ferroelectric orthorhombic hafnia, tungsten in an interstitial position (W_{i}) by HSE06 (remark: a lower state may be missing; spin-orbit coupling matters here, and is left out; less sure for a partly filled d or f shell; the host's gap may be too narrow; this method missed its lab check) -> (4+/5+) CTL above the VBM 2.03 eV, (4+/5+) CTL below the CBM 4.04 eV, (1+/2+) CTL above the VBM 3.86 eV, (1+/2+) CTL below the CBM 2.22 eV, (0/1+) CTL above the VBM 4.44 eV, (0/1+) CTL below the CBM 1.64 eV
N on an outer site of S in free-standing monolayer TiS3 by HSE06 (remark: the carrier is lower when delocalised; such values missed their lab check) -> (0/1+) CTL above the VBM -0.27 eV, (0/1+) CTL below the CBM 1.36 eV, absolute (+1/0) transition level (vacuum level = 0) -6.03 eV
diamond-cubic germanium (space group #227), hydrogen-tin pair (H_{i}–Sn_{Ge}), net magnetization 1 μB (q = 0), 0 μB (q = -1) by HISS (remark: one charge is never the lowest (negative U); this method missed its lab check) -> (1-/0) CTL above the VBM 0.39 eV, (1-/0) CTL below the CBM 0.67 eV
free-standing 2H-WTe2 monolayer with Nb at the W site by rev-vdW-DF2 (remark: depends on the cell's size; a carrier spreads over the cell; such values missed their lab check) -> (1-/0) CTL above the VBM 0.35 eV, (1-/0) CTL below the CBM 0.75 eV, absolute (0/-1) transition level (vacuum level = 0) -4.55 eV